Computed values

Q: What does PBEsol give for random substitution of silicon by chlorine in RhSi [Pnma] (6.0 per 100 lattice sites, or 12% of the Si sites) (remark: a cell changed shape, which a film might not allow)?
A: The typical distance from Cl to the nearest Cl is 3.27 Å, the typical distance from Cl to the nearest Si is 2.93 Å, the typical distance from Cl to the nearest Rh is 2.39 Å, the typical distance from Si to the nearest Si is 2.70 Å, the typical distance from Si to the nearest Rh is 2.38 Å and the typical distance from Rh to the nearest Rh is 2.81 Å.